First-principles data

| Crystal | Case | Functional | Remark | Result |
|---|---|---|---|---|
| amorphous SiO₂ with a methylated surface, used as a model of SiOCH, having 2.8 Si-CH₃ and 1.4 OH per square nanometer | reaction [C4H12NSi]* + CoCp(CO)2 → [C4H12NSi]Co(C5H5)(CO)* + CO (CoCp(CO)2 = dicarbonyl(cyclopentadienyl)cobalt) at a full inhibitor layer of bis(dimethylamino)dimethylsilane (bound by SiMe2(NMe2)2 + H* → SiC4H12N* + C2H7N; 0.7 per nm²), at a gas pressure of 10 Pa, in a 1.45 nm² simulation cell | transition-state theory on rev-vdW-DF2//r2SCAN+rVV10 | not checked against measurements; one patch of a glass that a learned potential made; the slab may have a lower form; with estimated vibrations | activation energy for reaction out of the adsorbed state from the Arrhenius equation at 250 °C 1.74 eV; log10(k/s⁻¹) from the adsorbed state at 250 °C -4.5; log kb (base 10, backward reaction, s⁻¹) at 250 °C 11.4; log10 of the reaction probability at 250 °C -17.9 |
| amorphous Si₃N₄ with 4.3 NH₂ and 4.3 NH per 100 Å² of surface | reaction N-H* + SnCl4 → N-SnCl3* + HCl, at a gas pressure of 10 Pa, in a 1.16 nm² simulation cell | transition-state theory on ωB97M-V//r2SCAN+rVV10 | r2SCAN+rVV10 missed its lab check on sticking probabilities; its edge-sharing tetrahedra may be unusually reactive; one patch of a glass that a learned potential made; the saddle may be that of another motion; the slab has a lower form | activation energy for reaction out of the adsorbed state from the Arrhenius equation at 250 °C 0.66 eV; log10(k/s⁻¹) from the adsorbed state at 250 °C 7.1; log kb (base 10, backward reaction, s⁻¹) at 250 °C 13.0; log10 of the reaction probability at 250 °C 0.0 |
| clean Ru(0001) surface | reaction Ru(tmm)(CO)3 → C7H5O3Ru* + H* (by C-H scission; Ru(tmm)(CO)3 = tricarbonyl(trimethylenemethane)ruthenium) at a full inhibitor layer of ethanethiol (bound by EtSH → C2H5S* + ½ H2; 6.3 per nm²), less one molecule per cell,, at a gas pressure of 10 Pa, in a 1.57 nm² simulation cell | transition-state theory on r2SCAN+rVV10 | not checked against measurements; an unconfirmed saddle; the inhibitors move aside, over an unknown barrier; with estimated vibrations | activation energy for reaction out of the adsorbed state from the Arrhenius equation at 250 °C 2.09 eV; log10 of the frequency factor for reaction of the adsorbed molecule in s⁻¹ at 250 °C 12.5; log10(k/s⁻¹) from the adsorbed state at 250 °C -7.7; log kb (base 10, backward reaction, s⁻¹) at 250 °C 0.8; log10 of the reaction probability at 250 °C -21.3 |
| amorphous Al2O3 with 7.2 OH per nm² | reaction O-H* + MoO2Cl2 → O-MoO2Cl* + HCl at a full inhibitor layer of hexamethyldisilazane (bound by SiMe3(NHSiMe3) + H* → SiC3H9* + SiC3H11N; 2.7 per nm²), less one molecule per cell,, 1.11 nm² cell, gas at 10 Pa | transition-state theory on HSE06-D3(BJ)//r2SCAN+rVV10 | not checked against measurements; one patch of a glass that a learned potential made; the slab has a lower form; with estimated vibrations | activation energy for reaction out of the adsorbed state from the Arrhenius equation at 400 °C 1.09 eV; log10(k/s⁻¹) from the adsorbed state at 400 °C 5.0; log kb (base 10, backward reaction, s⁻¹) at 400 °C 7.8; activation energy from the local Arrhenius slope for gaseous product desorption at 400 °C 0.39 eV; common logarithm of k_des in s⁻¹ for the volatile product at 400 °C 12.7; log10 of the reaction probability at 400 °C -3.4 |